Ge<sub>8</sub>Si<sub>5</sub>C<sub>3</sub> (Cm) / r2SCAN / near-Fermi-level density of states (DOS, window half-width ≈ 0.4 eV): 0.095 states/eV per atom
Sc<sub>4</sub>CSe<sub>3</sub> (Cmmm) / PBEsol / near-Fermi-level density of states (DOS, window half-width ≈ 0.4 eV): 0.354 states/eV per atom / shear modulus (VRH average): 67.67 GPa / isotropic Young's modulus in the Voigt–Reuss–Hill (VRH) scheme: 166.2 GPa / polycrystalline Poisson's ratio ν (Hill average): 0.228 / polycrystalline longitudinal sound velocity: 6.206 km s⁻¹ / speed of sound (shear waves, polycrystal): 3.683 km s⁻¹
FrPbSb (C2/m), Sn substituting for Sb, substituted fraction x = 1/12 / r2SCAN / near-Fermi-level density of states (DOS, window half-width ≈ 0.4 eV): 0.210 states/eV per atom
Ni<sub>4</sub>GeSi (P4mm), Pt substituting for Ni (12-fold site), substituted fraction x = 1/16 / SCAN+rVV10 / near-Fermi-level density of states (DOS, window half-width ≈ 0.4 eV): 0.299 states/eV per atom
Sc<sub>2</sub>S (P6<sub>3</sub>mc), neutral Sc vacancy defect (site 2 of 2), 24-atom host supercell / PBEsol / near-Fermi-level density of states (DOS, window half-width ≈ 0.4 eV): 0.917 states/eV per atom
HfZr2TiSi8 (Amm2), neutral Zr vacancy, 36-atom cell / HSE06 / near-Fermi-level density of states (DOS, window half-width ≈ 0.4 eV): 0.195 states/eV per atom
ZrTa3Nb4 (P4/mmm) / rev-vdW-DF2 / near-Fermi-level density of states (DOS, window half-width ≈ 0.4 eV): 1.489 states/eV per atom
Mo2AsP (P-6m2) / HSE06 / near-Fermi-level density of states (DOS, window half-width ≈ 0.4 eV): 0.349 states/eV per atom
W<sub>3</sub>Cr (Fm-3m) / rMS-RPBEl / near-Fermi-level density of states (DOS, window half-width ≈ 0.4 eV): 0.543 states/eV per atom
BaSr<sub>2</sub>Cu (R3m) / r²SCAN+rVV10 / near-Fermi-level density of states (DOS, window half-width ≈ 0.4 eV): 0.997 states/eV per atom
B20 TcSi, Pb substituting for Si, substituted fraction x = 1/16 / r2SCAN / near-Fermi-level density of states (DOS, window half-width ≈ 0.4 eV): 0.672 states/eV per atom
La<sub>2</sub>PtPdP<sub>2</sub> (Amm2) / TM / near-Fermi-level density of states (DOS, window half-width ≈ 0.4 eV): 0.436 states/eV per atom
V<sub>3</sub>Cr<sub>3</sub>Pd<sub>2</sub> (R32) / PBEsol / near-Fermi-level density of states (DOS, window half-width ≈ 0.4 eV): 1.279 states/eV per atom / spin polarisation in the vicinity of the Fermi level: -7.45 % / shear modulus (VRH average): 86.64 GPa / isotropic Young's modulus in the Voigt–Reuss–Hill (VRH) scheme: 205.1 GPa / highest zone-center phonon frequency of the computed cell: 269.1 1/cm / highest spin magnetic moment among all atomic sites: 1.005 μ_B
ZrIn<sub>2</sub>Ga (P4/mmm), neutral In vacancy defect, 32-atom host supercell / HSE12 / near-Fermi-level density of states (DOS, window half-width ≈ 0.4 eV): 0.369 states/eV per atom
NbMo2ReS8 (Pmm2), I substituting for S (next to 1 Mo and 2 Nb), 1 in 16 / r²SCAN+D3(BJ) / near-Fermi-level density of states (DOS, window half-width ≈ 0.4 eV): 0.296 states/eV per atom
Chevrel-phase YMo<sub>6</sub>S<sub>8</sub> / GFN1-xTB (tight binding) / near-Fermi-level density of states (DOS, window half-width ≈ 0.4 eV): 0.596 states/eV per atom
Ir7Al (Fm-3m), Sn substituting for Al, 1 in 4 / r2SCAN / near-Fermi-level density of states (DOS, window half-width ≈ 0.4 eV): 0.765 states/eV per atom
Zr5Pb3 (P63/mcm), Mg substituting for Pb, 1 in 12 / TM / near-Fermi-level density of states (DOS, window half-width ≈ 0.4 eV): 0.720 states/eV per atom
Mg5Ag2Zn (Pbam), Ga substituting for Zn, 1 in 4 / PBEsol / near-Fermi-level density of states (DOS, window half-width ≈ 0.4 eV): 0.294 states/eV per atom
TiTaCo<sub>5</sub>Pt (Pmm2), vanadium substituting for Ta, substituted fraction x = 1/4 / PBEsol / near-Fermi-level density of states (DOS, window half-width ≈ 0.4 eV): 1.058 states/eV per atom
TiAg2 (P6/mmm) / LDA / near-Fermi-level density of states (DOS, window half-width ≈ 0.4 eV): 0.826 states/eV per atom
phi-AgIn<sub>2</sub>, Ru substituting for In, 25% Ru doping / r2SCAN / near-Fermi-level density of states (DOS, window half-width ≈ 0.4 eV): 0.519 states/eV per atom
HfZrPtTe<sub>6</sub> (P3m1), neutral Te vacancy defect (site 3 of 6), 36-atom host supercell / r²SCAN+D3(BJ) (remark: doubtful: the average over energy may be far from the value at the Fermi level itself, and can even change the other way) / near-Fermi-level density of states (DOS, window half-width ≈ 0.4 eV): 0.320 states/eV per atom
Ta3B2 (P4/mbm), Cu substituting for Ta (12-fold site), 16.7% Cu / r²SCAN+SOC / near-Fermi-level density of states (DOS, window half-width ≈ 0.4 eV): 0.238 states/eV per atom